ordered Cd$_{0.6}$Mg$_{0.4}$Te (R3m, #160)
functional: DFT (PBEsol)
lowest optical phonon frequency at Γ (imaginary shown as negative): 21.32 cm⁻¹
lattice thermal conductivity at 300 K, averaged over x, y and z: 4.569 W/m·K
basal-plane (⊥ c) lattice thermal conductivity at T = 300 K: 5.102 W/m·K
isotropic average of the lattice thermal conductivity tensor at 300 K in the absence of isotopic disorder: 4.648 W/m·K